Within N12, CaPt2In in P63/mmc is found to have an electronic density of states near the Fermi level (within about 0.4 eV) of 0.417 states/eV per atom.
A neutral missing Ti atom (v_Ti) (site 1 of 3) in Al2 C3 Hf2 Ti3 in R3m, No. 160 (cell size N_atoms = 40) was studied in r²SCAN, where its average nearest-neighbor outward relaxation at the defect site equals 0.078 Å and its maximum host-atom displacement equals 0.078 Å.
A neutral missing Cs atom (v_Cs) in Cl5 Cs1 Pb2 in Immm, No. 71 (32-atom cell, μ_i = μ_i(pure element)) was studied in SCAN+rVV10 (remark: doubtful: it includes the strain energy of another functional's geometry), where its E_form equals 5.65 eV.
NaCdAs in F-43m was studied in HISS, where its m_e* equals 0.04 mₑ.
Within r²SCAN, Co2 Ni3 in I4/mmm, No. 139 is found to have an electronic density of states near the Fermi level (within about 0.2 eV) of 0.788 states/eV per atom, a spin polarization P close to the Fermi level of -63.77 % and a maximum local spin moment of 1.913 Bohr magnetons.
A 2D form of Bi1 S1 Sb1 Te2 in Cm, No. 8 (1 ML) was studied in optB88-vdW (remark: doubtful), where its electron affinity (EA) equals 4.21 eV.
Within r²SCAN, a neutral missing Cu atom (v_Cu) in Cu2 Pd7 in P-31m, No. 162 (27-atom supercell, Pd-rich conditions) is found to have an E_form of 1.25 eV.
The (0001) surface of NbAu4 in R-3m (11.9 Å film) was studied in r²SCAN, where its electronic density of states near the Fermi level (within about 0.2 eV) equals 0.469 states/eV per atom.
Within HSE, Be1 Ge2 Mg1 P3 Sb1 in P1, No. 1 is found to have a computed energy band gap of 1.31 eV.
Au1 Ga1 Mg6 in I4/mmm, No. 139 was studied in r²SCAN, where its lattice parameter a equals 4.893 Å, its lattice constant c equals 13.36 Å, its volumetric mass density equals 4.282 g/cm³, its mean nearest-neighbour distance equals 2.909 Å and its smallest interatomic separation equals 2.866 Å.
A neutral missing I atom (v_I) (site 2 of 2) in Cl2 I2 Nb1 in Immm, No. 71 (cell size N_atoms = 40) was studied in HLE17, where its net spin magnetic moment per cell equals 1 Bohr magnetons and its maximum local spin moment equals 0.312 Bohr magnetons.
Within r²SCAN, Zn at the Al position (Zn_Al) (site 4 of 7) in Al4 W1 in Cm, No. 8 (site fraction 1/24) is found to have a lattice parameter a of 5.237 Å, a unit-cell edge length b of 17.70 Å, a lattice constant c of 5.193 Å, an average distance from the impurity site to the 10 nearest atoms of 2.762 Å and a change in average atomic volume of -0.152 %.